Q: What does r2SCAN give for O16Sc7Sr4Y in #6?
A: The ΔHf is -3.65 eV per atom.

Q: What does r2SCAN give for rammelsbergite (As2Ni)?
A: The ΔHf is -0.29 eV per atom.

Q: What does r2SCAN+D4 give for Ga2Na2OSe3 in #5?
A: The ΔHf is -1.24 eV per atom.

Q: What does LAK give for Al2AsSb in #25 (remark: doubtful: it includes the strain energy of another functional's geometry)?
A: The ΔHf is -0.37 eV per atom.